First-principles data

We ran EAM (force field) on the Ta3WMo2 (010) surface in Amm2, orthorhombic (film thickness 6.4 Å) and found that its specific surface energy is 2.52 J/m2.
When a 2D sheet of ordered WS1.5Te0.5 in Pmc2_1, orthorhombic (1L nanosheet) is calculated with PBE+D3(BJ) (remark: doubtful), the electron affinity is 3.21 eV.
When the PdF2-type magnesium difluoride (001) surface (film thickness 5.0 Å) is calculated with PBEsol, the electron affinity is 2.68 eV.
We ran PBEsol on the TaNiSi2 (100) surface in Pmn2_1, orthorhombic (film thickness 4.1 Å) and found that its DOS within ~0.2 eV of E_F is 0.562 states/eV per atom.
When a 2D sheet of Hg2PBr in R3m, rhombohedral (N = 3 layers) is calculated with PBE+D3(BJ), the mean distance to the closest neighbouring atom is 2.578 Å, the vertical height h between the lowest and highest atoms is 18.72 Å and the average interlayer spacing is 7.335 Å.
We ran r²SCAN on the rocksalt scandium mononitride (001) surface in Fm-3m, cubic (film thickness 4.5 Å) (remark: doubtful: it includes the strain energy of another functional's geometry) and found that its specific surface energy is 1.31 J/m2.
When TaAsO in P2_1/c, monoclinic is calculated with r²SCAN, the ΔH_f is -1.39 eV atom⁻¹.
We ran optB88-vdW on vanadium on the W site in ordered W0.5Mo0.5O3 in P4cc, tetragonal (on 1 of 4 sublattice sites) (remark: doubtful: the moment doesn't fit the electron count, so bands are partly filled on this k-mesh) and found that its total magnetization of the cell is 0.653 Bohr magnetons and its largest on-site spin moment is 0.106 Bohr magnetons.